YTe [P6̄m2, no. 187], (0001) plane strained biaxially by +2.25%, remaining dimensions unchanged | GGA-PBE | density of states within about 0.2 eV of the Fermi level 1.400 states/eV per atom | mean Fermi velocity 2.598 10⁵ m/s | energy relative to the unstrained cell 10.46 meV/atom | mean in-plane stress, positive in tension 2.568 GPa
CuPt [Cmmm, no. 65] | GGA-PBE (remark: doubtful) | density of states within about 0.2 eV of the Fermi level 0.459 states/eV per atom
Al₄PSb₃ [Pmm2, no. 25], (001) biaxial strain, ε = +2% | GGA-PBEsol | longest distance from Sb to its first shell of neighbours 2.719 Å | strain normal to the (001) plane -2.115 %
orthorhombic SiSe2 [Ibam] | r2SCAN+D3(BJ) | calculated band gap 2.05 eV [experiment: SiSe2 (phase not stated): band gap = 2.4 eV]
SnHfSi₂O₈ [Pm, no. 6], (001) biaxial strain, ε = +1% | HSE06@PBE | calculated smallest direct gap 4.260 eV
SiSI₂ [C2/m, no. 12] | GGA-PBE | density of states within about 0.2 eV of the Fermi level 0.462 states/eV per atom
YScGaN3 [Cm], -3% biaxial strain in the (001) plane | GGA-PBEsol | volume 11.3 Å³/atom
ZrCu [Cm, no. 8], (010) biaxial strain, ε = -1% | PET-OMAD-S (machine-learned potential) | volume 16.7 Å³/atom